Calculations on CsAgWS$_{4}$ [P2$_{1}$/m, #11] with r²SCAN+rVV10 yield an E_above_hull of 57 meV/atom, an atomization energy per atom of 4.30 eV atom⁻¹, a volumetric mass density of 4.67 g/cm^3 and a spin-orbit-corrected formation energy per atom of -0.769 eV atom⁻¹.
With r²SCAN+U+rVV10, we obtain for In$_{2}$VBr$_{6}$ [R3, #146] an effective mass of conduction electrons within the a–b plane of 6.5 m0 and a m$_{e}$*[001] of 4.9 m0.
Calculations on CdGe$_{5}$Br$_{12}$ [C2/m, #12] with r²SCAN+rVV10 yield an E$_{form}$ of -0.63 eV atom⁻¹.
With r2SCAN, we obtain for Ba$_{2}$Ag$_{4}$Sn$_{5}$ [Immm, #71] a real part of the dielectric function at 633 nm of -6.6 and an imaginary permittivity ε″ at 633 nm of 18.
Calculations on LaYMn2Si2 [P4mm] with r2SCAN yield an elastic constant C$_{11}$ of 152 GPa, an elastic constant C$_{12}$ of 31.7 GPa, an elastic constant C$_{13}$ of 48.6 GPa, an elastic constant C$_{33}$ of 105 GPa, an elastic constant C$_{44}$ of 55.3 GPa and an elastic constant C$_{66}$ of 66.6 GPa.
With r2SCAN, we obtain for Mg$_{3}$Pt$_{2}$ [Immm, #71] (remark: metallic, and in good metals electrons carry most of the heat) a Pugh ratio (K/G) of 2.51, a compressional wave velocity of 4.20 km/s, a shear sound velocity of 2.14 km/s, an average acoustic velocity of 2.40 km/s, a θ$_{Debye}$ of 274 K and a glass limit of κ$_{lat}$ of 0.69 W m-1 K-1.
With r²SCAN+rVV10, we obtain for C30H36Br2N2O4 [P-1] an effective mass of electrons of 5.30 m0.
With r2SCAN, we obtain for BeAl$_{2}$S$_{4}$ [I$\bar{4}$2m, #121] a NN Be–S separation of 2.12 Å and a NN Al–S separation of 2.27 Å.